Computed values

| Crystal | Symmetry | Theory | Result |
|---|---|---|---|
| TaWSi₂C₄ | P3m1, No. 156 | MS-PBEl | density of states within about 0.2 eV of the Fermi level 0.391 states/eV per atom |
| TaWAs₂ | Imm2, No. 44 | DFT-HSE06 | density of states within about 0.2 eV of the Fermi level 0.270 states/eV per atom; mean Fermi velocity 6.349 10⁵ m/s |